Simulation summary

Within harmonic transition-state theory on rev-vdW-DF2, the elementary step CH2C(O)CC(C)O* + * → CHC(O)CC(C)O* + H* on Mo(321) (remark: this method missed its lab check on barriers) is found to have a lg(k_fwd/s⁻¹) at 200 °C of 10.1, a lg(k_fwd/s⁻¹) at 300 °C of 10.7, a lg(k_fwd/s⁻¹) at 400 °C of 11.1 and a log10 of the backward rate constant in site⁻¹ s⁻¹ at 300 °C and unit coverages of 4.6.
the reaction Ti(N(CH3)2)2Cl* → Ti(N(CH3)2)Cl* + N(CH3)2* on Si-terminated C54-TiSi2(111) was studied in harmonic transition-state theory on r²SCAN+rVV10//rev-vdW-DF2 (remark: the same calculation in rev-vdW-DF2 missed its lab check on barriers), where its lg(k_fwd/s⁻¹) at 200 °C equals 12.2, its lg(k_fwd/s⁻¹) at 300 °C equals 12.4, its lg(k_fwd/s⁻¹) at 400 °C equals 12.4 and its log10 of the backward rate constant in site⁻¹ s⁻¹ at 300 °C and unit coverages equals 9.7.
the reaction Ru(acac)* + H* → Ru* + Hacac* on Ru(10-11) (Hacac: acetylacetone (enol), acac: acetylacetonate) was studied in harmonic transition-state theory on optB88-vdW//rev-vdW-DF2 (remark: the same calculation in rev-vdW-DF2 missed its lab check on barriers; close to its periodic image, so may depend on the cell's size; the saddle is only one stage's, and another may be higher; DFT didn't follow the whole path), where its log10(kf/s⁻¹) at 200 °C, per site at unit coverages equals -3.7, its log10(kf/s⁻¹) at 300 °C, per site at unit coverages equals -0.8, its log10(kf/s⁻¹) at 400 °C, per site at unit coverages equals 1.3 and its log10 of the backward rate constant in site⁻¹ s⁻¹ at 300 °C and unit coverages equals 6.1.
Si3H8* → SiH3SiH2SiH2* + H* on Si-terminated TiSi(210) (b < c < a) was studied in harmonic transition-state theory on r²SCAN+rVV10//rev-vdW-DF2 (remark: the same calculation in rev-vdW-DF2 missed its lab check on barriers; an adsorbate has partly split; it probably has a faster way to split), where its lg(k_fwd/s⁻¹) at 200 °C equals 11.5, its lg(k_fwd/s⁻¹) at 300 °C equals 11.7, its lg(k_fwd/s⁻¹) at 400 °C equals 11.9 and its log10 of the backward rate constant in site⁻¹ s⁻¹ at 300 °C and unit coverages equals 8.7.
Within harmonic transition-state theory on optB88-vdW//rev-vdW-DF2, the reaction acac* → CH3CCHC(CH3)O* + O* on Al-terminated RuAl(100) (acac: acetylacetonate) (remark: the same calculation in rev-vdW-DF2 missed its lab check on barriers) is found to have a lg(k_fwd/s⁻¹) at 200 °C of 7.5, a lg(k_fwd/s⁻¹) at 300 °C of 8.5, a lg(k_fwd/s⁻¹) at 400 °C of 9.3 and a log10 of the backward rate constant in site⁻¹ s⁻¹ at 300 °C and unit coverages of 5.5.
the elementary step CH2OH* + * → CHOH* + H* on Ni(111) was studied in harmonic transition-state theory on optB88-vdW//rev-vdW-DF2 (remark: the same calculation in rev-vdW-DF2 missed its lab check on barriers), where its lg(k_fwd/s⁻¹) at 200 °C equals 9.5, its lg(k_fwd/s⁻¹) at 300 °C equals 10.2, its lg(k_fwd/s⁻¹) at 400 °C equals 10.7 and its log10 of the backward rate constant in site⁻¹ s⁻¹ at 300 °C and unit coverages equals 7.0.
Within harmonic transition-state theory on r²SCAN+rVV10//rev-vdW-DF2, NH2N* dissociation to NHN* + H* on the TiN(100) surface exposing both N and Ti (remark: the same calculation in rev-vdW-DF2 missed its lab check on barriers) is found to have a lg(k_fwd/s⁻¹) at 200 °C of 3.0, a lg(k_fwd/s⁻¹) at 300 °C of 4.7, a lg(k_fwd/s⁻¹) at 400 °C of 5.9 and a log10 of the backward rate constant in site⁻¹ s⁻¹ at 300 °C and unit coverages of 5.1.
the reaction CH2* → CH* + H* on Si-terminated TaSi2(10-12) was studied in harmonic transition-state theory on optB88-vdW//rev-vdW-DF2 (remark: the same calculation in rev-vdW-DF2 missed its lab check on barriers; the surface itself rearranges), where its lg(k_fwd/s⁻¹) at 200 °C equals 7.7, its lg(k_fwd/s⁻¹) at 300 °C equals 8.6 and its lg(k_fwd/s⁻¹) at 400 °C equals 9.3.
Within harmonic transition-state theory on optB88-vdW//rev-vdW-DF2, the reaction PF3* → PF2* + F* on Ni-terminated δ-Ni2Si(100) (axes b < a < c) (remark: the same calculation in rev-vdW-DF2 missed its lab check on barriers) is found to have a lg(k_fwd/s⁻¹) at 200 °C of 0.8, a lg(k_fwd/s⁻¹) at 300 °C of 2.9, a lg(k_fwd/s⁻¹) at 400 °C of 4.4, a log10 of the backward rate constant in site⁻¹ s⁻¹ at 300 °C and unit coverages of 1.9 and a log10 of the reactive sticking probability at 300 °C of -0.3.
Within harmonic transition-state theory on r²SCAN+rVV10//rev-vdW-DF2, SiBrCH3* → CH3* + SiBr* on Si-terminated NbSi2(10-12) (remark: the same calculation in rev-vdW-DF2 missed its lab check on barriers) is found to have a lg(k_fwd/s⁻¹) at 200 °C of 0.4, a lg(k_fwd/s⁻¹) at 300 °C of 2.5, a lg(k_fwd/s⁻¹) at 400 °C of 4.0 and a log10 of the backward rate constant in site⁻¹ s⁻¹ at 300 °C and unit coverages of -2.1.
H atom transfer from adsorbed SiH3 to the Si-terminated Mo5Si3(110) surface, leaving SiH2* was studied in harmonic transition-state theory on optB88-vdW//rev-vdW-DF2 (remark: the same calculation in rev-vdW-DF2 missed its lab check on barriers), where its lg(k_fwd/s⁻¹) at 200 °C equals 6.5, its lg(k_fwd/s⁻¹) at 300 °C equals 7.6, its lg(k_fwd/s⁻¹) at 400 °C equals 8.4 and its log10 of the backward rate constant in site⁻¹ s⁻¹ at 300 °C and unit coverages equals 7.2.
the reaction Ni(Cp)* + H* → Ni* + CpH* on Si-terminated NiSi2(111) was studied in harmonic transition-state theory on RPBE//rev-vdW-DF2 (remark: the saddle is only one stage's, and another may be higher; DFT didn't follow the whole path), where its log10(kf/s⁻¹) at 200 °C, per site at unit coverages equals -3.8, its log10(kf/s⁻¹) at 300 °C, per site at unit coverages equals -1.1, its log10(kf/s⁻¹) at 400 °C, per site at unit coverages equals 0.8 and its log10 of the backward rate constant in site⁻¹ s⁻¹ at 300 °C and unit coverages equals 0.1.
the reaction SiH3N(CH3)2* → N(CH3)2* + SiH3* on Si-terminated hexagonal MoSi2(10-11) was studied in harmonic transition-state theory on rev-vdW-DF2 (remark: this method missed its lab check on barriers), where its lg(k_fwd/s⁻¹) at 200 °C equals 7.1, its lg(k_fwd/s⁻¹) at 300 °C equals 7.9, its lg(k_fwd/s⁻¹) at 400 °C equals 8.5, its log10 of the backward rate constant in site⁻¹ s⁻¹ at 300 °C and unit coverages equals 0.2 and its log10 of the reactive sticking probability at 300 °C equals -3.9.
CH3NH2* dissociation to CH3NH* + H* on the Al3Sc(111) surface exposing both Al and Sc was studied in harmonic transition-state theory on rev-vdW-DF2 (remark: this method missed its lab check on barriers), where its lg(k_fwd/s⁻¹) at 200 °C equals 3.1, its lg(k_fwd/s⁻¹) at 300 °C equals 4.9, its lg(k_fwd/s⁻¹) at 400 °C equals 6.2, its log10 of the backward rate constant in site⁻¹ s⁻¹ at 300 °C and unit coverages equals 1.4 and its log10 of the reactive sticking probability at 300 °C equals -1.7.
the reaction Al(dmap)Cl2* → Al(dmap)Cl* + Cl* on Al-terminated θ-CuAl2(001) (dmap: 1-dimethylamino-2-propoxide) was studied in harmonic transition-state theory on r²SCAN+rVV10//rev-vdW-DF2 (remark: the same calculation in rev-vdW-DF2 missed its lab check on barriers), where its lg(k_fwd/s⁻¹) at 200 °C equals 9.4, its lg(k_fwd/s⁻¹) at 300 °C equals 9.9, its lg(k_fwd/s⁻¹) at 400 °C equals 10.3, its log10 of the backward rate constant in site⁻¹ s⁻¹ at 300 °C and unit coverages equals 10.6 and its log10 of the reactive sticking probability at 300 °C equals 0.0.
HCHO* dissociation to CH2* + O* over the Ru/Si-terminated CsCl-type RuSi(110) slab was studied in harmonic transition-state theory on optB88-vdW//rev-vdW-DF2 (remark: the same calculation in rev-vdW-DF2 missed its lab check on barriers), where its lg(k_fwd/s⁻¹) at 200 °C equals 2.9, its lg(k_fwd/s⁻¹) at 300 °C equals 4.7, its lg(k_fwd/s⁻¹) at 400 °C equals 5.9, its log10 of the backward rate constant in site⁻¹ s⁻¹ at 300 °C and unit coverages equals 2.3 and its log10 of the reactive sticking probability at 300 °C equals -4.0.
Within harmonic transition-state theory on optB88-vdW//rev-vdW-DF2, the surface reaction CH(ads) + O(ads) → OH(ads) + C(ads) on Rh(111) (remark: the same calculation in rev-vdW-DF2 missed its lab check on barriers) is found to have a log10(kf/s⁻¹) at 200 °C, per site at unit coverages of -5.9, a log10(kf/s⁻¹) at 300 °C, per site at unit coverages of -2.5, a log10(kf/s⁻¹) at 400 °C, per site at unit coverages of -0.1 and a log10 of the backward rate constant in site⁻¹ s⁻¹ at 300 °C and unit coverages of 2.4.
Within harmonic transition-state theory on rev-vdW-DF2, CH3O(ads) → CH3(ads) + O(ads) on Si-terminated IrSi(011) (axes b < a < c) (remark: this method missed its lab check on barriers) is found to have a lg(k_fwd/s⁻¹) at 200 °C of -10.5, a lg(k_fwd/s⁻¹) at 300 °C of -6.6, a lg(k_fwd/s⁻¹) at 400 °C of -3.8 and a log10 of the backward rate constant in site⁻¹ s⁻¹ at 300 °C and unit coverages of -5.6.
Within harmonic transition-state theory on RPBE//rev-vdW-DF2, the Ir(CH3)F5 + H → IrF5 + CH4 reaction with all species adsorbed on Al/Ir-terminated IrAl(110) (remark: only an estimate, as no saddle converged) is found to have a log10(kf/s⁻¹) at 200 °C, per site at unit coverages of 3.0, a log10(kf/s⁻¹) at 300 °C, per site at unit coverages of 5.1, a log10(kf/s⁻¹) at 400 °C, per site at unit coverages of 6.5 and a log10 of the backward rate constant in site⁻¹ s⁻¹ at 300 °C and unit coverages of -4.7.
Within harmonic transition-state theory on rev-vdW-DF2, the reaction TaCl* + H* → Ta* + HCl* on N-terminated ε-TaN(10-11) (remark: this method missed its lab check on barriers; freeing the products takes more than this barrier; only an estimate, as no saddle converged; a reactant or product has no intact minimum) is found to have a log10(kf/s⁻¹) at 200 °C, per site at unit coverages of -24.0, a log10(kf/s⁻¹) at 300 °C, per site at unit coverages of -17.3 and a log10(kf/s⁻¹) at 400 °C, per site at unit coverages of -12.5.
Within harmonic transition-state theory on rev-vdW-DF2, the reaction H2* → 2 H* on Ir(111) precovered with 1.2 (EtCp) per nm² (1.61 nm² cell) (remark: this method missed its lab check on clean surfaces' barriers; the saddle is mainly another motion than the bond's breaking) is found to have a lg(k_fwd/s⁻¹) at 200 °C of 10.9, a lg(k_fwd/s⁻¹) at 300 °C of 11.1, a lg(k_fwd/s⁻¹) at 400 °C of 11.3, a log10 of the backward rate constant in site⁻¹ s⁻¹ at 300 °C and unit coverages of 7.7 and a log₁₀ of the reaction probability per gas-surface collision at 300 °C, without blocking by the layer of -0.9.
the reaction CH2C(CH)O* + O* → CH2C(C)O* + OH* on the Pt(111) surface was studied in harmonic transition-state theory on r²SCAN+rVV10//rev-vdW-DF2 (remark: the same calculation in rev-vdW-DF2 missed its lab check on barriers), where its log10(kf/s⁻¹) at 200 °C, per site at unit coverages equals -1.9, its log10(kf/s⁻¹) at 300 °C, per site at unit coverages equals 0.8, its log10(kf/s⁻¹) at 400 °C, per site at unit coverages equals 2.6 and its log10 of the backward rate constant in site⁻¹ s⁻¹ at 300 °C and unit coverages equals 0.2.
Within harmonic transition-state theory on optB88-vdW//rev-vdW-DF2, the reaction CHNCH2CH2N* → NCH2CH2N* + CH* on Al/Ni-terminated NiAl(110) (remark: the same calculation in rev-vdW-DF2 missed its lab check on barriers) is found to have a lg(k_fwd/s⁻¹) at 200 °C of 2.5, a lg(k_fwd/s⁻¹) at 300 °C of 4.4, a lg(k_fwd/s⁻¹) at 400 °C of 5.8 and a log10 of the backward rate constant in site⁻¹ s⁻¹ at 300 °C and unit coverages of 2.0.
Within harmonic transition-state theory on RPBE//rev-vdW-DF2, the reaction Al(Me-amd)(C2H5)2* → Al(C2H5)2* + Me-amd* on Al/Co-terminated CoAl(110) (Me-amd: N,N'-dimethylacetamidinate) (remark: the reactant is unbound in this method, so this means little) is found to have a lg(k_fwd/s⁻¹) at 200 °C of 13.0, a lg(k_fwd/s⁻¹) at 300 °C of 13.1 and a lg(k_fwd/s⁻¹) at 400 °C of 13.1.